DFT results

clean AlN(10-10) surface, F atom (bonded to Al of the surface) of reacted hexafluoroacetylacetone (enol) (split into C5H2F5O2 (on Al and N) and F (on Al)), coverage 1.08 × 10¹⁴ cm⁻² | r2SCAN+rVV10 (remark: other products may be lower) | bond length F-Al (to the surface) 1.68 Å | height above the adsorbate-free surface's top heavy atom 1.7 Å